| formula | symmetry | system | functional | result |
|---|---|---|---|---|
| hexagonal NaFeH3 | P63/mmc | two-up, two-down spin sequence | DFT-HSE06 | largest spin moment on one atom 0.000 μB |
| AgAlPbS4 | C2 | - | DFT-PBEsol | volume 23 Å³/atom |